GaB₄As₃PSb (space group P1), (100)-plane biaxial strain: -2% / DFT-PBEsol / calculated electronic band gap: 0.62 eV
CsRbNaAs (space group P6₃mc), at 1 gigapascals / r2SCAN+D3(BJ)-ATM (remark: doubtful) / harmonic mean of the directional hole effective masses: 3.376 m0
VMoPt8 (space group P4/m) / HSEsol / cell volume per atom: 14.5 Å³ per atom
Ir2Ni3 (space group I4/mmm) / PET-OMat-S (machine-learned potential) / lowest optical-branch frequency at the BZ center (negative for an imaginary mode): 81.08 cm-1
Mn₃NbZn₈ (space group P3m1), at 5 gigapascals / PET-OMat-S (machine-learned potential) / cell volume per atom: 13.9 Å³ per atom
InAl2GaP3Sb (space group Imm2) / AK13 / harmonic mean of the directional hole effective masses: 0.309 m0
Ag₆Cu (space group C2/m) / PET-MAD-S 1.6 (machine-learned potential) / G_H: 29.93 GPa / Young's modulus (Voigt–Reuss–Hill average): 80.93 GPa / ν_H: 0.352 / speed of sound (longitudinal, polycrystalline): 3.596 km/s / shear sound speed (polycrystalline): 1.718 km/s / Debye temperature Θ_D from the average sound velocity: 225.3 K
Lu2Ni4InSi3 (space group P-4m2) / DFT-HSE06 (remark: doubtful: it includes the strain energy of another functional's geometry) / enthalpy of formation: -0.69 eV atom⁻¹
AgInSn (space group C2/m) / DFT-PBEsol / incompressibility: 59 GPa
MgCdZnSe2S (space group P1) / DFT-HSE06 / calculated electronic band gap: 2.55 eV
MgAlInSiO₆ (space group R3) / BEEF-vdW / effective mass of electrons: 0.35 m0
AgNiIn₂ (space group P3m1) / PET-OMat-S (machine-learned potential) / cell volume per atom: 19.6 Å³ per atom